Calculated properties

TaO2(OH)·H2O (Pc) by r2SCAN+rVV10 -> net spin moment 0.0 μB per atom
LiPdSi (Cmcm) by PBE -> ρ 5.68 g/cm3, E_compound − E_competing phases -4 meV/atom, E_coh 3.85 eV atom⁻¹, total density of states (TDOS) at EF 0.29 per eV per atom
Na₃LiPb (R3m) by r2SCAN+rVV10 -> net spin moment 0.0 μB per atom
AcIrIn₅ (P4/mmm) by r²SCAN -> ΔHf -0.5 eV atom⁻¹
LaNiZnGe2 (I-4m2) by r2SCAN+rVV10 -> ΔHf -0.7 eV atom⁻¹
Hf₂Ti₄CN (Immm) by r²SCAN -> ΔHf -0.8 eV atom⁻¹
AgScTe₂ (R3̄m) by HSE06 -> calculated bandgap 1.0 eV
ZIS (R3m) by HSE06+D3 -> ΔHf -0.7 eV atom⁻¹
PbLaLuS₄ (Pnma) by r²SCAN -> ΔHf -1.9 eV atom⁻¹
MoNiP (P6̄2m) by r²SCAN -> hyperbolic bandwidth 0.00 eV, CIELAB chroma 1, color coordinate L* 76, a* value 0.00, colour coordinate b* 1, lowest principal plasma energy 2.61 eV
Ca₂TiO₄ (P4₂/ncm) by r²SCAN -> electronic part of the relative permittivity (εel) 4.56, lowest optical phonon frequency ω_opt(Γ) -36 cm^-1, frequency of the highest optical mode at the Γ point (LO–TO splitting included) 832 cm^-1
RaIF (P4/nmm) by r2SCAN+rVV10 -> static dielectric constant 8
LiGeSb (F-43m) by r²SCAN -> hyperbolic bandwidth 0.00 eV, CIELAB chroma 0.00, color coordinate L* 97, a* value 0.00, colour coordinate b* 0.00, lowest principal plasma energy 3.28 eV
I-copper tungsten selenide by r2SCAN+rVV10 -> V/N 23 Å³ per atom
ZrMoTc2 (Fm-3m), wavelength: 633, thickness: 10 by PBEsol -> spectrally averaged (700–1350 nm) volume-normalised absorption of a small nanosphere in water 2.1 μm² per μm³, avg. imaginary dielectric constant from band-to-band transitions (800–2500 nm) 62.1
BaMg₄Si₂ (P4₂/mnm) by r2SCAN+rVV10 -> ρ 2.92 g/cm3, E_compound − E_competing phases 51 meV/atom, E_coh 2.99 eV atom⁻¹, total density of states (TDOS) at EF 0.35 per eV per atom